## orthorhombic La-Ir-Au-Al compound La₂IrAu₃Al₄ (space group C222, #21), point defect Ga_Au (4-fold site), 1 in 9
r2SCAN meta-GGA results
remark: doubtful: the average over energy may be far from the value at the Fermi level itself, and can even change the other way
density of electronic states g(E) within roughly 0.4 eV on either side of the Fermi level: 0.520 states/eV per atom

## YPdGe2 (space group P21/m), Hf substituting for Y, 1 in 8
DFT (PBEsol) results
density of electronic states g(E) within roughly 0.4 eV on either side of the Fermi level: 0.341 states/eV per atom

## trigonal Fe-Co-Pd compound FeCo₇Pd₄ (space group P3m1, #156), point defect Zn_Co (site 1 of 7), 14.3% Zn
DFT-LDA results
density of electronic states g(E) within roughly 0.4 eV on either side of the Fermi level: 1.194 states/eV per atom
near-EF spin polarization: -43.23 %
net spin magnetisation per cell: 13.37 Bohr magnetons
maximum spin magnetic moment on a single atom: 2.389 Bohr magnetons

## cubic Be-Fe-Cu compound Be₁₅FeCu₁₆ (space group Fm3̄m, #225)
HISS results
remark: doubtful: the run may have ended in a false, metastable or unconverged electronic or spin state
density of electronic states g(E) within roughly 0.4 eV on either side of the Fermi level: 0.224 states/eV per atom
near-EF spin polarization: -7.70 %
maximum spin magnetic moment on a single atom: 3.192 Bohr magnetons

## tetragonal Ca-Cu-Zn-Ga compound Ca₂Cu₃ZnGa₄ (space group P4̄m2, #115), point defect Sn_Ga (site 3 of 3), 1 in 16
optB88-vdW results
density of electronic states g(E) within roughly 0.4 eV on either side of the Fermi level: 0.409 states/eV per atom

## orthorhombic strontium copper oxide (SrCu₂O₃) (space group Cmmm, #65)
vdW-DF results
density of electronic states g(E) within roughly 0.4 eV on either side of the Fermi level: 0.305 states/eV per atom

## LuAuAl (space group P31m)
HSEsol results
density of electronic states g(E) within roughly 0.4 eV on either side of the Fermi level: 0.397 states/eV per atom

## triclinic strontium platinum antimonide (SrPt₅Sb) (space group P1̄, #2), point defect Vac_Sr⁰ (18-fold site), 42-atom cell
r2SCAN meta-GGA results
density of electronic states g(E) within roughly 0.4 eV on either side of the Fermi level: 0.592 states/eV per atom